First-principles data

1. largely disordered HfPt on amorphous HfSiO4 with 2 O/nm² between them: r2SCAN (remark: a learned potential made the glass) separated-electrode WF 3.733 eV, unrelaxed work of separation 2.797 J/m²
2. crystalline Zr3NbN4 on amorphous HfO2 with 2 O/nm² between them: r2SCAN (remark: a learned potential made the glass) separated-electrode WF 4.821 eV, unrelaxed work of separation 4.119 J/m²
3. crystalline MoZrC2/amorphous ZrO2 gate stack: r2SCAN (remark: a learned potential made the glass) separated-electrode WF 3.451 eV, unrelaxed work of separation 1.996 J/m²
4. LaSn/amorphous HfO2 gate stack: r2SCAN (remark: a learned potential made the glass) separated-electrode WF 2.631 eV, unrelaxed work of separation 2.420 J/m²
5. crystalline W3AlN4 on amorphous Al2O3 with 4.5 O/nm² between them: r2SCAN (remark: a learned potential made the glass) separated-electrode WF 5.827 eV
6. crystalline Pt3Nb on amorphous ZrO2 with 2 O/nm² between them: r2SCAN (remark: a learned potential made the glass) separated-electrode WF 5.423 eV, unrelaxed work of separation 3.212 J/m²
7. Ni3Fe/amorphous Al2O3 gate stack: r2SCAN (remark: a learned potential made the glass) separated-electrode WF 4.375 eV, unrelaxed work of separation 1.692 J/m²
8. largely disordered Lu3W/amorphous ZrO2 gate stack: r2SCAN (remark: a learned potential made the glass) separated-electrode WF 3.139 eV, unrelaxed work of separation 5.623 J/m²
9. Fe3Ti/amorphous Al2O3 gate stack: r2SCAN (remark: a learned potential made the glass) separated-electrode WF 3.560 eV, unrelaxed work of separation 3.046 J/m²
10. crystalline ScZrN2/amorphous Al2O3 gate stack, interfacial oxygen 2 nm⁻²: r2SCAN (remark: a learned potential made the glass) separated-electrode WF 4.674 eV, unrelaxed work of separation 3.540 J/m²
11. crystalline HfTiN2/amorphous HfO2 gate stack: r2SCAN (remark: a learned potential made the glass) separated-electrode WF 2.597 eV, unrelaxed work of separation 2.635 J/m²
12. crystalline Ta3NbN4/amorphous Al2O3 gate stack, interfacial oxygen 7 nm⁻²: r2SCAN (remark: a learned potential made the glass) separated-electrode WF 6.374 eV
13. crystalline WN/amorphous HfSiO4 gate stack: r2SCAN (remark: a learned potential made the glass) separated-electrode WF 4.917 eV, unrelaxed work of separation 0.674 J/m²
14. RhZr/amorphous Al2O3 gate stack: r2SCAN (remark: a learned potential made the glass) separated-electrode WF 3.347 eV, unrelaxed work of separation 2.978 J/m²
15. largely disordered Cd3Hf/amorphous ZrO2 gate stack, interfacial oxygen 4.5 nm⁻²: r2SCAN (remark: a learned potential made the glass) separated-electrode WF 4.874 eV
16. PtTi/amorphous Al2O3 gate stack: r2SCAN (remark: a learned potential made the glass) separated-electrode WF 3.648 eV, unrelaxed work of separation 2.594 J/m²